Computed values

Ti2SiSn (Pmn21), (100) surface, 7.6 Å film
functional: DFT (PBE)
γ_surf: 1.4 J/m²

MnCoP (Pnma), (0 1 0) facet, 5.1 Å thick layer
functional: DFT-LDA
remark: doubtful: it includes the strain energy of another functional's geometry
γ_surf: 2.9 J/m²

indium nitride (InN) (F-43m), (1 1 0) facet, 3.6 Å thick layer
functional: PET-OMat-S (machine-learned potential)
γ_surf: 1.1 J/m²

ZnSnO3 (C2/m), (001) surface, 12.0 Å film
functional: MACE-MPA-0+D3(BJ) (machine-learned potential)
γ_surf: 0.9 J/m²

B1 hafnium nitride, (0 0 1) facet, 13.5 Å thick layer
functional: DFT (PBE)
remark: doubtful: it includes the strain energy of another functional's geometry
γ_surf: 1.4 J/m²

Ta2Mo (Fmmm), (0 0 1) facet, 13.6 Å thick layer
functional: SCAN
remark: doubtful: it includes the strain energy of another functional's geometry
γ_surf: 2.6 J/m²

WAs (I41md), (1 1 0) facet, 5.9 Å thick layer
functional: PET-OMAD-S (machine-learned potential)
γ_surf: 1.4 J/m²

HfTi2 (C2/m), (100) surface, 4.8 Å film
functional: PET-MAD-S 1.6 (machine-learned potential)
γ_surf: 1.8 J/m²